Computed values

Mo2GaC MAX phase (No. 194)
functional: SCAN+rVV10
atomic volume: 13 Å³ per atom

ZnWSe4 (No. 15)
functional: rVV10
atomic volume: 26 Å³ per atom